| compound | system | method | remark | result |
|---|---|---|---|---|
| OH-terminated α-cristobalite SiO$_2$(101) with 4.9 OH nm⁻² as single silanols | reaction O-ZrCl(OH)2* + H2O → O-Zr(OH)3* + HCl (co-reactant's ligand exchange; following O-H* + ZrCl4 → O-ZrCl3* + HCl and then O-ZrCl3* + H2O → O-ZrCl2(OH)* + HCl and then O-ZrCl2(OH)* + H2O → O-ZrCl(OH)2* + HCl; the grafted Zr is bonded to one O and one OH of the surface), 1.63 nm² surface cell | r²SCAN+rVV10 | the saddle may be that of another motion; charges from the smooth valence density | atoms-in-molecules (Bader) charge on the reacting zirconium in the activated complex 2.67 e; atoms-in-molecules (Bader) charge on the reacting chlorine in the activated complex -0.48 e; atoms-in-molecules (Bader) charge on the reacting oxygen in the activated complex -1.31 e; atoms-in-molecules (Bader) charge on the reacting hydrogen in the activated complex 0.42 e |
| m-ZrO$_2$(001), clean surface | etch step CH3Cl(g) → CH3 (on 1 O) + Cl (on 2 Zr) (CH3Cl breaking its C-Cl bond), surface unit cell of 1.07 nm² | r²SCAN+rVV10 | the surface is metastable, as it has a lower form | Bader charge of the reacting Zr atom in the activated complex 2.63 e; Bader charge of the reacting O atom in the activated complex -1.21 e; Bader charge of the reacting C atom in the activated complex 0.09 e; Bader charge of the reacting Cl atom in the activated complex -0.55 e |